Calculated properties

V_In–H complex near the a-Al₂O₃/a-In₃GaZn₂O₈ interface, at a depth of 2.3 Å in amorphous In₃GaZn₂O₈ from interface 1 by HISS (remark: one site in one model; includes a wider rearrangement of the stack; the defect moves or rebonds away from this site; not checked against measurements) -> binding energy of H relative to a free H atom (positive if bound), charge state +2 before and after binding 4.80 eV, binding energy of H relative to a free H atom (positive if bound), charge state -2 before and after binding 5.27 eV, energy required to remove the H atom to a free atom, with the Fermi level at the CBM of amorphous In₃GaZn₂O₈ 4.59 eV
V_O–H complex near the a-SiO₂/a-InGaZnO₄ interface, at a depth of 0.8 Å in amorphous InGaZnO₄ from interface 1 by r2SCAN (remark: one site in one model; a lower structure may be missing; the passivant doesn't stay bonded at the defect; includes a wider rearrangement of the stack; not checked against measurements) -> detachment energy of hydrogen as a free atom when the Fermi level lies at the valence band edge of amorphous InGaZnO₄ 4.88 eV, Eb(H) at EF = midgap of a-InGaZnO₄ (vs. free H atom, Eb > 0 means bound) 4.12 eV, energy required to remove the H atom to a free atom, with the Fermi level at the CBM of amorphous InGaZnO₄ 3.37 eV
N on Si's site with added H near the interface of Al2O3 on Si(001), 3.5 Å into the Si from interface 1, the upper (001) face of Si against Al2O3 by HSE06 (remark: one site in one model; not checked against measurements) -> binding energy of H relative to a free H atom (positive if bound), charge state -1 before and after binding 2.27 eV
O dangling bond (backed by one Si) with added H near the interface of SiO2 on Si(001) (model 3), at a depth of 5.4 Å in amorphous SiO₂ from interface 1 by HISS (remark: one site in one model; a lower structure may be missing; the same calculation in HSE06 missed its lab check) -> binding energy of H relative to a free H atom (positive if bound), charge state 0 before and after binding 5.45 eV, H detachment energy to a free atom (electron chemical potential at the Si valence band top, positive if bound) 5.45 eV, binding energy referenced to a single H atom in vacuum (Fermi level midway between the Si VBM and CBM, positive for exothermic binding) 4.92 eV, energy required to remove H as a free atom with EF at the bottom of the Si conduction band 4.22 eV
an O vacancy with added H near the interface of amorphous Al2O3 on bixbyite In2O3(001), 4.7 Å into the bixbyite In2O3 from interface 1 by r2SCAN (remark: one site in one model; the passivant doesn't stay bonded at the defect; not checked against measurements) -> binding energy of H relative to a free H atom (positive if bound), charge state +2 before and after binding 1.85 eV
V_O–H complex near the a-HfO₂/a-InGaZn₄O₇ interface, at a depth of 0.1 Å in amorphous InGaZn₄O₇ from interface 2 by r2SCAN (remark: one site in one model; a lower structure may be missing; the passivant doesn't stay bonded at the defect; includes a wider rearrangement of the stack; its depth differs with its charge; not checked against measurements) -> detachment energy of hydrogen as a free atom when the Fermi level lies at the valence band edge of amorphous InGaZn₄O₇ 4.63 eV, Eb(H) at EF = midgap of a-InGaZn₄O₇ (vs. free H atom, Eb > 0 means bound) 3.97 eV, energy required to remove the H atom to a free atom, with the Fermi level at the CBM of amorphous InGaZn₄O₇ 3.31 eV
N dangling bond (backed by three Ga) with added H near the interface of SiO2 on GaN(1-100), 0.9 angstroms inside the GaN from interface 2 by r2SCAN (remark: one site in one model; a lower structure may be missing; not checked against measurements) -> binding energy of H relative to a free H atom (positive if bound), charge state 0 before and after binding 4.94 eV, E_bind(H) (relative to the isolated atom, εF at the VBM of GaN, positive if exothermic) 4.94 eV, energy released on binding a free H atom with the Fermi level in the middle of the GaN band gap 4.69 eV, BE w.r.t. free H atom (positive = bound, EF at GaN CB edge) 3.51 eV
a Se vacancy with added H near the interface of amorphous HfO2 on monolayer WSe2, 1.6 Å into the monolayer WSe2 from interface 1 by HISS (remark: one site in one model; not checked against measurements) -> binding energy of H relative to a free H atom (positive if bound), charge state 0 before and after binding 2.68 eV, binding energy of H relative to a free H atom (positive if bound), charge state -1 before and after binding 2.55 eV, binding energy of H relative to a free H atom (positive if bound), charge state -2 before and after binding 2.63 eV, binding energy (positive if bound) relative to a free H atom (Fermi level at mid-gap of monolayer WSe2) 2.68 eV, binding energy (positive if bound) relative to a free H atom (Fermi level at the CBM of monolayer WSe2) 2.63 eV